First-principles data

Crystal  Space group  System  Theory  Remark  Result
cubic Ga4Sb3As  P-43m, no. 215  vacant Sb site (Va_Sb)  HSE06  further charges may be stable  transition level (+/-) above E_v 0.36 eV; transition level (+/-) below E_c 0.11 eV
olivine-type Ca2GeS4  -  (010) surface plane, terminated by half a layer of Ca, with S beneath, from the bulk band edges  r²SCAN+rVV10  -  ionization potential 6.0 eV
AgZn2AlSe4  I-42m  Ag vacancy  r²SCAN with HSE06 band edges  further charges may be stable  unpaired electron number in the q = 0 state 1; unpaired electron number in the q = -1 state 0.00
Nb3Te0.75Pb0.25  Pm-3n, no. 223  disordered solid solution  r2SCAN  -  alloy formation energy relative to the end members -23.7 meV/atom; regular-solution coefficient of the mixing energy -0.506 eV per shared site; spin magnetisation per atom 0.00 μB per atom; ρ_calc 9.58 g/cm^3; excess volume over the linear Vegard interpolation between end members -0.2 %
orthorhombic Mg2CdS3  Fdd2, no. 43  antisite Mg on the Cd sublattice (Mg_Cd), growth conditions most conducive to defect formation  r²SCAN with HSE06 band edges  -  formation energy (charge +2, Fermi level at VBM) 0.12 eV; formation energy (charge +1, Fermi level at VBM) -0.04 eV; formation energy (charge 0, Fermi level at VBM) 0.03 eV
CaAu2Si2  I4/mmm  (103) surface, ending in Au over Si  r2SCAN  -  direction-averaged surface stress (tensile positive) 0.3 N/m
rhombohedral BaMg(CO3)2  R-3, no. 148  Li incorporated on the Mg sublattice (Li_Mg)  r²SCAN with HSE06 band edges  further charges may be stable  acceptor level (0/-) above E_v 1.44 eV; acceptor level (0/-) below E_c 4.82 eV
monoclinic In3AsP2  Cc, no. 9  S incorporated on the P sublattice (S_P), 4a site at x = 0.38, y = 0.42, z = 0.13, growth conditions giving the lowest defect formation energy  r²SCAN+rVV10 with HSE06 band edges  -  defect formation energy at mid-gap -0.13 eV
orthorhombic CuRhSnS4  Imma, no. 74  (001) surface plane, terminated by 2 S, with 2 Sn beneath, from the bulk band edges  HSE06  -  ionization potential 5.9 eV
triclinic C7H10Al3FNO12P3  P-1, no. 2  vacant P site (Va_P), 2i site at (0.35, 0.83, 0.86), in equilibrium with the host's decomposition products  r²SCAN+rVV10 with HSE06 band edges  -  formation energy (charge +2, Fermi level at VBM) 8.27 eV; formation energy (charge +1, Fermi level at VBM) 9.10 eV; formation energy (charge 0, Fermi level at VBM) 11.66 eV; formation energy (charge -1, Fermi level at VBM) 15.23 eV
SrMgB2O5  P21/c  Be on B's site, site 4e at 0.18 0.09 0.43  r²SCAN with HSE06 band edges  -  emission FWHM at 300 K for electron capture in charge state 0 0.77 eV
4H-SiC  P63mc  Sr on C's site, site 2a at 0 0 0.19  r²SCAN with HSE06 band edges  further charges may be stable  ZPL energy for hole capture by the +2 charge state 1.64 eV; Franck-Condon shift d_FC for capture of a hole by a center of charge +2 0.30 eV; mean phonon energy of the q → q + 1 hole-capture transition with q = +2 81 meV; Huang–Rhys factor S (lower bound, hole capture, q = +2) 3.7; classical hole capture barrier (q = +2) 1.51 eV; vertical emission energy for radiative hole capture by the +2 state 1.34 eV
orthorhombic BaGeO3  P212121, no. 19  F incorporated on the O sublattice (F_O), Wyckoff site 4a, x = 0.24, y = 0.1, z = 0.59  r²SCAN with HSE06 band edges  -  transition level (+/-) above E_v 3.66 eV; transition level (+/-) below E_c 1.82 eV
Co1.5Pd0.5MnAl  Fm-3m  random alloy  r2SCAN  -  cell volume per atom 12 Å³ per atom
tetragonal KBH4  -  small hole polaron  r2SCAN  -  self-trapping energy 1.51 eV; level position above the VBM 3.90 eV; energy cost of the lattice distortion 2.39 eV; activation energy for hopping 0.13 eV
monoclinic Mn3(PO4)2  P21/c, no. 14  (10-4) surface plane, O-terminated, with O beneath  r²SCAN+U  -  m_loc of the uppermost Mn sites 4.14 Bohr magnetons